First-principles data

rev-vdW-DF2 run on an adlayer of (CH3)3CN on Si-terminated hexagonal MoSi2(10-11), 1.07 nm² cell (remark: not checked against measurements) finished: average formation energy ΔE_form per adsorbed species at 0.9 adsorbates/nm², with gaseous CH4, NH3 and H2 as references = 1.69 eV, average formation energy ΔE_form per adsorbed species at 1.9 adsorbates/nm², with gaseous CH4, NH3 and H2 as references = 1.76 eV, average formation energy ΔE_form per adsorbed species at 2.8 adsorbates/nm², with gaseous CH4, NH3 and H2 as references = 1.93 eV, average formation energy ΔE_form per adsorbed species at 3.7 adsorbates/nm², with gaseous CH4, NH3 and H2 as references = 2.13 eV
PBE0-D3(BJ)/SMD//B3LYP-D4 run on aqueous oxidation of the Si-H bond of SiH-H on an edge of a ten-atom cage cut from silicon and capped with H, as on a (100) face (a cluster model of silicon) by H2O2, reactants plus 3 explicit H2O, etchant conc. 1 M, multistep oxidative route (remark: this method missed its lab check; in ωB97M-V/SMD it lies below a neighboring minimum, so is no barrier from that side) finished: ΔG_TS1 vs. isolated reactants (Si–O bond making plus 2 H transfers, T = 25 °C) = 93.7 kJ/mol
PBEsol on r²SCAN geometries run on ZrN (Fm-3m, #225), Co diffusion via vacancies, replacing nitrogen, with a nitrogen-site vacancy as its partner (remark: not checked against measurements) finished: solute–vacancy binding energy (positive = attractive) = 0.01 eV
rev-vdW-DF2//r²SCAN+rVV10 run on amorphous Si3N4 with 4.3 NH2 and 4.3 NH per nm², MoO2Cl2 adsorbed on a full inhibitor layer of 1,2,4-triazole (bound by triazole + NH2* → C2H2N3* + NH3; 3.4 per nm²), 1.16 nm² cell (remark: not checked against measurements; one patch of a glass that a learned potential made; the slab has a lower form) finished: molecular adsorption energy (negative if bound) = -1.09 eV
LAK + Boltzmann transport with a constant mean free path run on LaIr2B2C (I4/mmm), r2SCAN structure (remark: not checked against measurements) finished: transverse ordinary magnetoresistance Δρ/ρ0 (three-axis mean, B × mean free path = 100 T·nm) = 0.94 %, transverse ordinary magnetoresistance Δρ/ρ0 (three-axis mean, B × mean free path = 1000 T·nm) = 23 %, relative resistivity change from orbital motion in a longitudinal magnetic field, averaged over three axes at Bℓ = 100 T nm = 0.40 %, relative resistivity change from orbital motion in a longitudinal magnetic field, averaged over three axes at Bℓ = 1000 T nm = 9.8 %
transition-state theory on HSE06-D3(BJ)//r²SCAN+rVV10 run on amorphous SiO2 with 4.1 OH per nm², reaction [C2H2N3]* + MoO2Cl2 → Cl* + [C2H2N3]MoO2Cl at a full inhibitor layer of 1,2,4-triazole (bound by triazole + OH* → C2H2N3* + H2O; 3.4 per nm²), less one molecule per cell,, 1.45 nm² cell, gas at 10 Pa (remark: not checked against measurements; one patch of a glass that a learned potential made; the slab has a lower form; with estimated vibrations) finished: base-10 logarithm of the unimolecular rate constant from the adsorbed state in s⁻¹ at 400 °C = 4.7
LAK on r²SCAN geometries run on amorphous In-Ga-Zn-O (In:Ga:Zn = 2:1:3), In atom (neighbours O at 2.10, 2.11, 2.12, 2.16 and 2.22 Å; nearest metal Ga at 3.08 Å; 2.45 Å from the defect) at an O vacancy (charge +1; the missing O was bonded to 2 In, 1 Ga and 1 Zn; nearest metals Ga at 1.8 Å, In at 2.3 Å, In at 2.4 Å, Zn at 2.5 Å and Ga at 3.2 Å) (remark: not checked against measurements; a learned potential made the glass; it may ionize in a larger cell; the isotropic part lacks core polarization; this form is never the stable one in HSE06) finished: isotropic hyperfine interaction with the indium-115 nucleus = 213 MHz, ¹¹⁵In hyperfine coupling tensor principal component (smallest in magnitude) = 202 MHz, intermediate-magnitude principal value of the ¹¹⁵In hyperfine tensor = 203 MHz, ¹¹⁵In hyperfine coupling tensor principal component (largest in magnitude) = 235 MHz
CCSD(T)//PBE0-D3(BJ) run on gas-phase reaction InMeF2 → InMeF + F (remark: not checked against measurements) finished: bond dissociation enthalpy at 298 K = 463.3 kJ/mol
optB88-vdW//rev-vdW-DF2 run on reaction Co(Me-amd)2* → Co(CH3NC(CH3)NCH2)(Me-amd)* + H* on Co/Si-terminated CoSi(100) precovered with 6.4 Cl per nm², 1.56 nm² cell, Me-amd: N,N'-dimethylacetamidinate (remark: the same calculation in rev-vdW-DF2 missed its lab check on clean surfaces' barriers; the clean surface was searched harder than the layer; it binds differently on the clean surface) finished: ΔEa,app (covered − clean), with gas-phase reference states = 2.65 eV
r²SCAN+rVV10//rev-vdW-DF2 run on Al(CH3)Cl on Al-terminated RuAl(100) (remark: the same calculation in rev-vdW-DF2 missed its lab check) finished: formation energy relative to Al(s), CH4(g), HCl(g) and H2(g) = -1.31 eV
ωB97M-V/SMD//B3LYP-D4 run on aqueous reaction Si(NHSiH3)3-NH2 + NH2O⁻ (Si–N scission, SiN_x cluster model), explicit solvation by 3 further H2O, 1 mol dm⁻³ etchant, by an associative mechanism (remark: this method missed its lab check; the change with temperature is unreliable; a lower path may exist; ωB97M-V's Si-N barriers are far below those from measured etch rates) finished: effective activation Gibbs energy at 80 °C (maximum rise above the lowest preceding minimum, reactants included) = 76.9 kJ/mol, log10 of the Eyring rate constant per bond (s⁻¹) at 80 °C and 1 M etchant = 1.5
r²SCAN run on amorphous form of InGaZnO4, O atom (bonded to 2 In and 1 Ga; 3.75 Å from the defect) at an O vacancy holding one H (charge +1; as H on metal; the missing O was bonded to 1 Ga and 2 Zn; nearest metals Ga at 1.7 Å, Zn at 2.2 Å, Zn at 2.3 Å, Ga at 3.2 Å and Ga at 3.4 Å) (remark: not checked against measurements; a learned potential made the glass; without the cell's charged background, about 0.2 eV higher per unit of positive charge; with the core hole its sign may differ) finished: initial-state chemical shift of the O 1s binding energy from its mean in the defect-free film = -0.02 eV, defect-induced initial-state shift in the O 1s binding energy of the same atom = 0.05 eV
LAK on r²SCAN geometries run on amorphous In-Ga-Zn oxide (In:Ga:Zn = 2:1:1), O atom (bonded to 2 In and 2 Zn at 2.03 to 2.25 Å), defect-free, quenched sample 4 (remark: such values missed their lab check; a learned potential made the glass) finished: ¹⁷O quadrupolar coupling constant C_Q = 2.81 MHz
r²SCAN+rVV10//rev-vdW-DF2 run on the reaction N2H4* → NH2NH* + H* on Ir(111) precovered with 13.6 F per nm², 1.03 nm² cell (remark: not checked against measurements) finished: surface reaction energy ΔE, each adsorbate in its own cell = 1.34 eV
RPBE on r²SCAN geometries run on VN (P-6m2, #187), cobalt impurity atoms dissolved, Δμi ≤ 0 and vacancy E_f ≥ 0 as the only bounds on the rich limits, no limits from other compounds (remark: not checked against measurements) finished: V-rich equilibrium activation enthalpy of interstitial diffusion, with its most stable site as the zero of energy = 6.16 eV, N-rich equilibrium activation enthalpy of interstitial diffusion, with its most stable site as the zero of energy = 8.10 eV
HSE06 + one-dimensional multiphonon theory run on wurtzite gallium mononitride, technetium substituting for gallium, net spin 2 μB at charge +2 and 1 μB at charge +1 (remark: such values missed their lab check badly, and real capture can be far faster) finished: direct MPE hole capture cross section at 300 K (initial charge +1) = 7.3e-23 cm², direct MPE hole capture cross section at 150 K (initial charge +1) = 5e-24 cm², direct MPE hole capture cross section at 450 K (initial charge +1) = 5.2e-22 cm², nonradiative hole capture coefficient at 300 K, direct multiphonon emission, for a centre initially in charge state +1 = 7.4e-16 cm³/s, activation energy of the hole capture cross section near 300 K for charge state +1 = 0.12 eV
r²SCAN ΔSCF run on amorphous In-Ga-Zn-O (In:Ga:Zn = 1:3:6), Zn atom (with a share of the trapped electrons; neighbours O at 1.99, 2.00 and 2.00 Å; nearest metal In at 2.59 Å; 4.65 Å from the defect) at interstitial H (charge -1; as a hydroxyl; nearest metals Zn at 2.4 Å, Zn at 2.7 Å, In at 2.7 Å, In at 2.7 Å and In at 2.8 Å) (remark: not checked against measurements; a learned potential made the glass; metals trap two of the electrons, and in HSE06 such forms are almost never as stable as charge +1; includes a lasting rearrangement of the glass; without the cell's charged background, about 0.2 eV higher per unit of positive charge) finished: zinc 2p core-level binding energy minus its mean value in the film without defects = 0.09 eV
unimolecular rate theory on ωB97M(2)//PBE0-D3(BJ) run on gaseous Pt(CH3)2(cod), 10 Pa in 100 Pa of N2, cod: 1,5-cyclooctadiene (remark: the same calculation in ωB97M-V missed its lab check on main-group rates; faster routes may be missing) finished: upper bound on the total one-step unimolecular decomposition rate constant, as log10(k/s⁻¹), at 100 °C = -15.8, upper bound on the total one-step unimolecular decomposition rate constant, as log10(k/s⁻¹), at 200 °C = -8.2, upper bound on the total one-step unimolecular decomposition rate constant, as log10(k/s⁻¹), at 300 °C = -3.2, upper bound on the total one-step unimolecular decomposition rate constant, as log10(k/s⁻¹), at 400 °C = 0.2, minimum possible temperature for the overall single-step unimolecular decomposition rate to reach 0.01 s⁻¹ = 335 °C
PBEsol (partly with r²SCAN force constants) + T-matrix and Boltzmann transport run on 4H-SiC, Zr_C defect, 4H lattice with 1·10²⁰ cm⁻³ Zr_C(k) centers, off-site geometry, +1 charge state, 1 unpaired electron each, ignoring phonon scattering by electrons and holes, average over x, y and z (remark: the same calculation in r2SCAN missed its lab check on dopants that give free carriers; the defect's scattering is probably a little low; leaves out scattering by the defect's spin or reorientation; from a small supercell, whose images affect the defect strongly) finished: reduction in lattice thermal conductivity at 300 K = 71 %, defect contribution to the thermal resistivity at 300 K = 5.8 m K/kW
r²SCAN run on CuAl (C2/m, #12), Cu_i defect, unit cell angle β = 125° (remark: not checked against measurements) finished: migration volume ΔVm along [010] = 3.2 Å^3, ν0 (Vineyard), b-axis hop = 3.8 THz, absolute value of the imaginary vibrational frequency of the transition state for the hop along b = 2.1 THz
HSE06 on r²SCAN+rVV10 geometries run on wurtzite AlN doped with 20.8% B on the cation sites, zero stress, single Al38B10N48 SQS, homogeneous polarization switching via the nonpolar h-BN-like phase finished: theoretical band gap (at the transition state) = 4.51 eV
TASK run on hydrogen interstitial near the heterointerface of an amorphous Al2O3 film on amorphous InGaZn4O7, 3.9 Å inside a-InGaZn4O7 from interface 2, coordinated by 1 O (q = +1) or by 1 In and 1 Zn (q = -1) (remark: one site in one model; a metastable level in HSE06; the glass itself may hold the carrier; its depth differs with its charge; the same calculation in HSE06 missed its lab check) finished: thermodynamic charge-state transition energy (0/-1) measured from the valence band top of amorphous InGaZn4O7 = 0.79 eV
harmonic transition-state theory on rev-vdW-DF2 run on *CH3CH(CH3)NC(CH3)O + *O → *CH3CH(CH2)NC(CH3)O + *OH on Co(0001) (remark: this method missed its lab check on barriers) finished: log10 of the forward rate constant in site⁻¹ s⁻¹ at 200 °C and unit coverages = -1.3, log10 of the forward rate constant in site⁻¹ s⁻¹ at 300 °C and unit coverages = 1.2, log10 of the forward rate constant in site⁻¹ s⁻¹ at 400 °C and unit coverages = 2.9, lg(k_rev/s⁻¹) at 300 °C, site-normalised, unit coverages = 3.7
HISS run on near-interfacial regular In-O bond in model 2 of the amorphous SiO2/InGaZnO4 stack, both layers being amorphous, 0.4 Å into the amorphous SiO2 from interface 1, total charge 0, reaction: among the atoms of In-O + HCl, a step that breaks In-O, In-O and In-O and forms In-O, In-O, In-Cl and Zn-O (remark: one path at one site in one model; an end point may not be fully relaxed; may include a change elsewhere in the stack; the path dips below its end; not checked against measurements) finished: final-state energy relative to the isolated neutral site and gas-phase HCl = 1.04 eV
LDA run on m-phase ZrO2 (P21/c) containing lanthanum at 3.12% and niobium at 3.12% of all cations, σ = 0, single SQS configuration, Zr30LaNbO64 (remark: not checked against measurements) finished: shortest lattice parameter of the pseudocubic cell = 5.097 Å, intermediate pseudo-cubic cell parameter = 5.196 Å, max(apc, bpc, cpc) = 5.237 Å
HSE06 run on wurtzite Ga0.75Sc0.25N doped with 2.08% In on the cation sites, σ = 0, single SQS configuration, Ga35Sc12InN48 (remark: this method missed its lab check) finished: theoretical band gap (counting any defect levels) = 3.54 eV
r²SCAN + T-matrix and Boltzmann transport run on corundum (Al2O3), P_O defect, charge -1, defect conc. 1E20 cm-3, w/o free-carrier scattering (remark: this method missed its lab check on dopants that give free carriers; the defect's scattering is probably a little low) finished: mean defect-induced phonon scattering rate at 2 THz = 1.3 ns⁻¹, mean defect-induced phonon scattering rate at 3 THz = 8.1 ns⁻¹, mean defect-induced phonon scattering rate at 4 THz = 39 ns⁻¹, mean defect-induced phonon scattering rate at 6 THz = 270 ns⁻¹, mean defect-induced phonon scattering rate at 8 THz = 220 ns⁻¹, mean defect-induced phonon scattering rate at 12 THz = 220 ns⁻¹
ωB97M-V/SMD//B3LYP-D4 run on second transition state in the aqueous cleavage of the Si-O bond of Si(NHSiH3)2(OH)-OSiH3 (a cluster model of silicon oxynitride) by HF, 3 further explicit waters, etchant at 1 mol/L, associative path; at this point: H transfer finished: Wiberg bond index of the Si–O bond to the leaving group = 0.39, IAO charge on the central Si atom = 1.82 e, IAO partial charge of the leaving oxygen atom = -0.90 e
ωB97M-V with measured sublimation enthalpies run on the reaction Ru(C2H5)Cp(CO)2(g) + 16 N2O(g) → Ru(s) + 9 CO2(g) + 5 H2(g) + 16 N2(g) (remark: this method missed its lab check) finished: reaction enthalpy ΔH at T = 298 K = -48.87 eV
rev-vdW-DF2 run on H2O on O/Rh(111) at an O precoverage of 7.9 atoms/nm², surface cell area 1.01 nm² (remark: this method missed its lab check on clean surfaces; the layer rearranges into a higher form than its reference, and a lower one may exist; the search may have missed a lower arrangement of the layer) finished: adsorption energy (negative values indicate binding) = -0.44 eV, adsorption energy penalty vs. the clean surface (positive = weaker binding) = 0.06 eV
ωB97M-V//ωB97X-D3(BJ) run on gas-phase dissociative ionization e⁻ + CF3CHFCF3 → i-C3F7 + H⁺ + 2 e⁻, parent molecule: 1,1,1,2,3,3,3-heptafluoropropane finished: thermochemical threshold at 0 K = 17.78 eV
r²SCAN run on amorphous In-Ga-O with In:Ga = 1:2, O atom (bonded to 2 In and 1 Ga; to 3 In and 1 Ga without the defect; 3.11 Å from the defect) at interstitial H (charge -1; as a hydroxyl; nearest metals In at 2.6 Å, In at 2.8 Å, Ga at 2.9 Å, Ga at 3.0 Å and Ga at 3.4 Å) (remark: such values missed their lab check; a learned potential made the glass; metals trap two of the electrons, and in HSE06 such forms are almost never as stable as charge +1; the sign means little, as η is near 1) finished: ¹⁷O quadrupolar coupling constant C_Q = -3.61 MHz, asymmetry parameter of the nuclear quadrupole interaction = 0.91